{"compound": "MgSc3O", "space_group": "Pm-3m, no. 221", "method": "MACE-MPA-0 (machine-learned potential)", "lowest optical-branch frequency at the BZ center (negative for an imaginary mode) [cm-1]": 173.8}
{"compound": "IrTeBr", "space_group": "P3m1, no. 156", "method": "DFT-LDA", "remark": "doubtful: it includes the strain energy of another functional's geometry", "formation energy per atom [eV atom⁻¹]": -0.28}
{"compound": "Ge4RuP4", "space_group": "P1, no. 1", "method": "PET-MAD-S 1.6 (machine-learned potential)", "modulus of rigidity (Hill average) [GPa]": 65.54, "Young's modulus (Voigt–Reuss–Hill average) [GPa]": 160.6, "Poisson's ratio (Voigt–Reuss–Hill average)": 0.225, "longitudinal sound speed in the polycrystalline material [km/s]": 5.959, "vt (polycrystal) [km/s]": 3.551, "ΘD (elastic) [K]": 444.1}
{"compound": "NbCo3Al2", "space_group": "P4/mmm", "system": "at 20 GPa", "method": "SevenNet-0 (machine-learned potential)", "V/N [Å³/atom]": 11.6}
{"compound": "TaW2Ti2", "space_group": "I4/mmm, no. 139", "system": "with the lattice vectors of TaW2Mo2", "method": "LDA (VWN)", "N(E) within ~0.2 eV of EF [states/eV per atom]": 1.304}
{"compound": "Mg4La2Zn3Hg", "space_group": "Amm2, no. 38", "method": "DFT (r2SCAN)", "formation energy per atom [eV atom⁻¹]": -0.30}
{"compound": "LiInF4", "space_group": "Cmmm, no. 65", "method": "DFT (PBEsol)", "average electron effective mass [m_0]": 0.58}
{"compound": "Ag2SnCl6", "space_group": "R-3, no. 148", "method": "vdW-DF3-opt1", "theoretical Eg (direct) [eV]": 1.594}
{"compound": "LaGaOSe2", "space_group": "Aem2, no. 39", "method": "SevenNet-0+D3(BJ) (machine-learned potential)", "remark": "without LO-TO splitting", "maximum zone-center phonon frequency (no LO-TO splitting) [cm-1]": 440}
{"compound": "SrCaPbSnO6", "space_group": "Pc, no. 7", "method": "DFT (r2SCAN)", "hole effective mass (harmonic mean over directions) [m_0]": 2.982, "maximum zone-centre phonon frequency ω_max of the modelled cell [cm-1]": 666.9, "formation energy referenced to the P21/c phases of Sr2PbSnO6 and Ca2PbSnO6 [meV per atom]": 7.409}
{"compound": "dihafnium nitride", "space_group": "R-3m, no. 166", "method": "WC", "remark": "doubtful: it includes the strain energy of another functional's geometry", "relative energy E_rel (reference: P-3m1 structure) [meV per atom]": 65.55}
{"compound": "In3Al2P2As3", "space_group": "R3m, no. 160", "system": "with the lattice vectors of In3Ga2P2As3", "method": "hybrid DFT (HSE06)", "theoretical Eg (direct) [eV]": 1.373}